First-principles data

SiHOC(CH₃)(CHC(CH₃)(O))* → acac* + SiH* on the Si-terminated IrSi(011) surface (b < a < c) (acac: acetylacetonate) was studied in rev-vdW-DF2 (remark: not checked against measurements), where its reaction energy (each species adsorbed separately) equals 0.78 eV. surface decomposition of TaBr₅* to TaBr₄* + Br* on the Al termination of Al₃Ta(110) was studied in RPBE//rev-vdW-DF2 (remark: this method puts whole depositions too far uphill), where its reaction energy (each species adsorbed separately) equals -1.19 eV.